B3 magnesia(110) slab, slab thickness = 9.8 Å / PBEsol / electron affinity: 2.75 eV; vs experiment: MgO (Fm-3m): electron affinity = 0.85 eV
SnO, sheet / PBEsol / electron affinity: 2.53 eV
W2S3Se [Cm], sheet, 3 layers / PBE+D3(BJ) (remark: doubtful) / electron affinity: 4.77 eV
alpha-copper indium selenide(110) slab, slab thickness = 10.2 Å / revPBE+D3 / electron affinity: 4.25 eV; vs experiment: CuInSe2 (I-42d): electron affinity = 4.58 eV
tin germanide SnGe [P6_3mc], (11-20) surface, H-capped slab of thickness 8.6 Å / PBEsol / electron affinity: 3.55 eV
MgCdSTe(11-20) slab [R3m], slab thickness = 4.3 Å / PBEsol / electron affinity: 3.49 eV
PbGeBr2I2 [P2/m], sheet, layer number N = 1 / rVV10 / electron affinity: 4.44 eV
tungsten molybdenum oxide WMoO6 [Pmc2_1], sheet, layer number N = 1 / LAK (remark: doubtful) / electron affinity: 7.71 eV
K4OI2(100) slab [I4/mmm], slab thickness = 8.0 Å / PBE+D3(BJ) / electron affinity: 1.42 eV
wurtzite magnesium telluride(11-20) slab [P6_3mc], slab thickness = 13.8 Å / HSE06 / electron affinity: 3.00 eV
tellurium(IV) oxide (TeO2), (001) film, approximately 9 Å thick, with Si on the outermost Te sites / HSE06@PBE / electron affinity: 2.69 eV
chalcopyrite AgAlS2 [I-42d], (110) surface, 6.0 Å film / PBEsol / electron affinity: 4.29 eV
orthorhombic KO4Cl(001) slab, slab thickness = 7.3 Å / PBE / electron affinity: 1.38 eV
Al4P3As(010) slab [Cm], slab thickness = 5.9 Å / HSE06@PBE / electron affinity: 4.86 eV
potassium iridium oxide K4IrO4 [I4/m], (100) surface, slab thickness = 15.6 Å / PBEsol / electron affinity: 1.39 eV
Hg2SSe(11-20) slab [P3m1], slab thickness = 8.7 Å / PBE+D4 / electron affinity: 4.72 eV